Calculated properties

When Ti diffusion along the Σ11 (113)[1-10] symmetric tilt grain boundary in bcc Mo is calculated with r²SCAN (remark: this method missed its lab check), the Ti interstitial/interstitialcy migration energy, [1-10] direction is 1.36 eV and the Ti interstitial/interstitialcy migration energy, [33-2] direction is 1.61 eV.